First-principles data

formula & symmetry & functional & result \\
\hline
Ca2BiPtO6 & P21/c & r²SCAN & Bi 6s orbital occupancy per atom 1.5; DOS-weighted average of E − E$_{F}$ over occupied Bi 6s states -9.04 eV; Bi 6p orbital occupancy per atom 1.2; DOS-weighted average of E − E$_{F}$ over occupied Bi 6p states -5.10 eV; Pt 5d orbital occupancy per atom 7.6; DOS-weighted average of E − E$_{F}$ over occupied Pt 5d states -4.09 eV \\
HfFeRuSn & F$\bar{4}$3m & r²SCAN & Hf 5d orbital occupancy per atom 3.1; occupied Hf 5d band centre relative to the VBM -3.14 eV; Fe 3d orbital occupancy per atom 7.0; occupied Fe 3d band centre relative to the VBM -1.85 eV; Ru 4d orbital occupancy per atom 7.5; occupied Ru 4d band centre relative to the VBM -2.90 eV \\
Ra2Zn2Sb2O & P63/mmc & r²SCAN+rVV10 & Zn 3d orbital occupancy per atom 10; occupied Zn 3d band centre relative to the VBM -7.04 eV; Sb 5s orbital occupancy per atom 1.8; occupied Sb 5s band centre relative to the VBM -8.76 eV; Sb 5p orbital occupancy per atom 4.7; occupied Sb 5p band centre relative to the VBM -1.77 eV \\
Y$_{5}$PtAg$_{2}$ & Pbam & r²SCAN & Y 4d orbital occupancy per atom 2.1; DOS-weighted average of E − E$_{F}$ over occupied Y 4d states -1.70 eV; Pt 5d orbital occupancy per atom 8.9; DOS-weighted average of E − E$_{F}$ over occupied Pt 5d states -3.87 eV; Ag 4d orbital occupancy per atom 9.7; DOS-weighted average of E − E$_{F}$ over occupied Ag 4d states -5.18 eV \\
C$_{15}$H$_{18}$ClIN$_{2}$O$_{2}$Pt & P$\bar{1}$ & r²SCAN+rVV10 & Cl 3p orbital occupancy per atom 5.5; occupied Cl 3p band centre relative to the VBM -1.87 eV \\
Pd3AgS & Pma2 & r²SCAN & Pd 4d orbital occupancy per atom 9.3; DOS-weighted average of E − E$_{F}$ over occupied Pd 4d states -2.74 eV; Ag 4d orbital occupancy per atom 9.9; DOS-weighted average of E − E$_{F}$ over occupied Ag 4d states -3.92 eV; S 3p orbital occupancy per atom 4.4; DOS-weighted average of E − E$_{F}$ over occupied S 3p states -5.79 eV \\
Al(OH)2I·2H2O & C2/c & r²SCAN+rVV10 & Al 3p orbital occupancy per atom 0.7; occupied Al 3p band centre relative to the VBM -4.91 eV; O 2p orbital occupancy per atom 5.1; occupied O 2p band centre relative to the VBM -4.37 eV; H 1s orbital occupancy per atom 0.4; occupied H 1s band centre relative to the VBM -7.30 eV \\
C$_{16}$H$_{28}$Cl$_{2}$F$_{6}$P$_{2}$Pd & P$\bar{1}$ & r²SCAN+rVV10 & Pd 4d orbital occupancy per atom 9.0; occupied Pd 4d band centre relative to the VBM -1.80 eV; C 2p orbital occupancy per atom 2.9; occupied C 2p band centre relative to the VBM -4.68 eV; P 3p orbital occupancy per atom 2.7; occupied P 3p band centre relative to the VBM -3.89 eV \\
Mg$_{2}$Nb$_{2}$O$_{7}$ & C2/m & r²SCAN & Nb 4d orbital occupancy per atom 2.6; occupied Nb 4d band centre relative to the VBM -3.38 eV; O 2p orbital occupancy per atom 5.0; occupied O 2p band centre relative to the VBM -2.07 eV \\
BaCuScTeSe2 & Cmcm & r²SCAN+rVV10 & Ba 5p orbital occupancy per atom 6.0; occupied Ba 5p band centre relative to the VBM -13.71 eV; Cu 3d orbital occupancy per atom 9.8; occupied Cu 3d band centre relative to the VBM -2.51 eV; Sc 3d orbital occupancy per atom 1.7; Te 5s orbital occupancy per atom 1.8 \\
ThWB$_{4}$ & Cmmm & r²SCAN & Th 6d orbital occupancy per atom 2.5; DOS-weighted average of E − E$_{F}$ over occupied Th 6d states -4.24 eV; Th 5f orbital occupancy per atom 0.7; DOS-weighted average of E − E$_{F}$ over occupied Th 5f states -2.50 eV; W 5d orbital occupancy per atom 4.7; DOS-weighted average of E − E$_{F}$ over occupied W 5d states -3.50 eV \\
K2Pu3O8(SeO3)2 & P-1 & r²SCAN+U & K 3p orbital occupancy per atom 6.0; occupied K 3p band centre relative to the VBM -11.67 eV; Pu 6d orbital occupancy per atom 1.6; occupied Pu 6d band centre relative to the VBM -3.72 eV; Pu 5f orbital occupancy per atom 4.8; occupied Pu 5f band centre relative to the VBM -2.05 eV \\